First-principles data

With r2SCAN+rVV10, we obtain for a Cl atom (bonded to Zr, and to Si of the surface; one of 3 alike) of intact adsorbed ZrCl4 on bare β-Si3N4(0001) (coverage 0.67 per nm²) (remark: the surface is metastable, as it has a lower form) a bond distance R(Cl–Zr) of 2.73 angstrom, a Cl–Si bond length to the surface of 2.08 angstrom and a height h above the top non-H atom of the adsorbate-free slab of 1.5 angstrom.
With r2SCAN+rVV10, we obtain for a Cl atom (bonded to Zr, and to Al of the surface; one of 4 alike) of intact adsorbed ZrCl4 on clean AlN(10-10) (surface concentration Γ = 1.08 nm⁻²) a bond distance R(Cl–Zr) of 2.63 angstrom, a Cl–Al bond length to the surface of 2.35 angstrom and a height h above the top non-H atom of the adsorbate-free slab of 2.1 angstrom.
Calculations on a Cl atom (bonded to Zr of the surface; accepting an H bond from O) of reacted Si(nPr)Cl3 (split into C3H7Cl2Si (on O and Zr) and Cl (on Zr)) on hydroxylated monoclinic ZrO2(-111) surface (4.5 bridging OH/nm²) (surface concentration Γ = 0.75 nm⁻²) with r2SCAN+rVV10 (remark: other products may be lower) yield a Cl–Zr bond length to the surface of 2.68 angstrom, a d(H···A) of the H-bond accepted from O of 2.11 angstrom and a height h above the top non-H atom of the adsorbate-free slab of 1.4 angstrom.
With r2SCAN+rVV10, we obtain for a Cl atom (bonded to Zr, and to Al of the surface) of intact adsorbed ZrCl4 on amorphous Al2O3 surface with OH at an areal density of 7.2 nm⁻² (surface concentration Γ = 0.90 nm⁻²) (remark: one small patch, and a learned potential made the glass; the surface is metastable, as it has a lower form; a bond of the surface opens) a bond distance R(Cl–Zr) of 2.63 angstrom, a Cl–Al bond length to the surface of 2.35 angstrom and a height h above the top non-H atom of the adsorbate-free slab of 0.3 angstrom.
Calculations on a Cl atom (in Cl2Zr; bonded to Zr; one of 2 alike) of reacted ZrCl4 (split into Cl2Zr (on Si) and 2 × Cl (on Si)) on adsorbate-free Si(100) with buckled Si-Si dimers in a p(2×2) arrangement (surface concentration Γ = 0.85 nm⁻²) with r2SCAN+rVV10 (remark: other products may be lower) yield a bond distance R(Cl–Zr) of 2.32 angstrom and a height h above the top non-H atom of the adsorbate-free slab of 3.3 angstrom.
With r2SCAN+rVV10, we obtain for a Cl atom (bonded to Zr, and to 2 Ni of the surface) of intact adsorbed ZrCl4 on bare, unpassivated NiSi(010) (space group No. 62, Pnma setting, b shortest) (surface concentration Γ = 0.89 nm⁻²) (remark: the thin slab distorts; the surface is metastable, as it has a lower form; a bond of the surface opens) a bond distance R(Cl–Zr) of 2.55 angstrom, a shortest Cl(adsorbate)–Ni(surface) bond length of 2.29 angstrom, a largest Cl(adsorbate)–Ni(surface) bond distance of 2.31 angstrom and a height h above the top non-H atom of the adsorbate-free slab of 1.9 angstrom.